At the r2SCAN-L level, Sc<sub>2</sub>VAlO<sub>6</sub> [R3] (remark: doubtful) shows a calculated widest gap near the Fermi level of 2.329 eV.